Computed values

Compound, Symmetry, Theory, Result
CrPt5 intermetallic, Pm, HSE06, average volume per atom 15.2 A^3/atom
Mg3In2O6, R3m, LDA, CBM effective mass 0.28 m_e
Co4Pt3 intermetallic, I4/mmm, PBEsol+DMFT, calculated E_gap 0.00 eV
CoIn2PbO6 (cobalt indium lead oxide), R3, CHGNet 0.3.0 (machine-learned potential), bulk modulus B 108 GPa